LDA gives monoclinic Bi4SSe7 (Cm) (remark: doubtful: it includes the strain energy of another functional's geometry) an enthalpy of mixing ΔH_mix from the C2/m end members BiSe2 and BiS2 of 3.921 meV/atom.